Calculated properties

Formula & Space group & Theory & Result \\
\hline
Au$_{2}$Bi$_{3}$ & C2/c, No. 15 & r²SCAN+rVV10 & ε″ (interband, 0.5 eV) 143; ε″ (interband, 0.75 eV) 101; ε″ (interband, 1 eV) 73; ε″ (interband, 1.25 eV) 50; ε″ (interband, 1.5 eV) 35; ε″ (interband, 2 eV) 19 \\
CsTlZnBr$_{4}$ & P2$_{1}$/m, No. 11 & r²SCAN+rVV10 & mean Bader basin volume V$_{Bader}$ of Cs 39.0 Å³; mean Bader basin volume V$_{Bader}$ of Tl 31.2 Å³; mean Bader basin volume V$_{Bader}$ of Zn 13.0 Å³; mean Bader basin volume V$_{Bader}$ of Br 38.4 Å³ \\
Lu$_{3}$Ru$_{2}$Cu & P4/mmm, No. 123 & r2SCAN & ε″ (interband, 3 eV) 8.9; ε″ (interband, 5 eV) 11 \\
Sc$_{4}$NiIrCu$_{2}$ & R-3m, No. 166 & r2SCAN & V$_{zz}$ at the Cu nucleus -0.33 ×10²¹ V/m²; asymmetry parameter η of the Cu EFG tensor 0.00; Cu quadrupolar coupling magnitude 1.76 MHz; highest nuclear quadrupole resonance frequency of copper 0.880 MHz \\
HfTiCu$_{3}$ & P4/nmm, No. 129 & r2SCAN & real part of the dielectric constant at a wavelength of 633 nm 0.46; imaginary permittivity ε″ at 633 nm 26 \\
KYGeSe3 & P21/m & r²SCAN+rVV10 & ΔE(VB1–VB2) 0.50 eV \\
ScFe6Ge6 & P6/mmm & r2SCAN & formation enthalpy -0.2 eV atom⁻¹ \\
La$_{3}$Ni$_{2}$Zn$_{7}$ & R-3m, No. 166 & r2SCAN & plasma frequency 3.27 eV; root-mean-square Fermi velocity 4.05 ×10⁵ m/s; ρλ 19.6 ×10⁻¹⁶ Ω m²; smallest intraband plasma frequency 2.85 eV; maximum plasma frequency 3.47 eV; ρλ product along the best axis 17.5 ×10⁻¹⁶ Ω m² \\
Sr3Pt7Cu2 & R-3m & r2SCAN & unscreened free-carrier plasma energy ħω_p 3.22 eV; lowest principal unscreened plasma frequency 2.40 eV; lowest plasmon frequency 21.52 eV; Q$_{LSP}$ (−ε′/ε″) at 633 nm 0.28; opaque-surface solar absorptance α$_{sol}$ 40 %; visible light transmission (VLT) through a 10 nm film 23 % \\
Mg$_{3}$AgZn$_{8}$ & P3m1, No. 156 & r2SCAN & elastic tensor component C$_{11}$ 158 GPa; elastic tensor component C$_{12}$ 50.6 GPa; elastic tensor component C$_{13}$ 39.6 GPa; elastic tensor component C$_{33}$ 154 GPa; elastic tensor component C$_{44}$ 32.5 GPa; elastic tensor component C$_{14}$ -4.9 GPa \\
stannite CuZn2InS4 & I-42m & r2SCAN & V$_{zz}$ at the S nucleus 4.55 ×10²¹ V/m²; asymmetry parameter η of the S EFG tensor 0.81; S quadrupolar coupling magnitude 7.63 MHz; highest nuclear quadrupole resonance frequency of sulfur 4.21 MHz \\
Ca4Hg3Sb & I4/mmm & r2SCAN & formation enthalpy -0.8 eV atom⁻¹ \\